Calculations on La4 Sb1 Sc1 Se2 (P2/m, monoclinic) with DFT (PBEsol) yield a volume of 29.6 A^3/atom.

With DFT (PBEsol), we obtain for Ta2Ni2AlIn (P-4m2) a volume of 16.4 A^3/atom.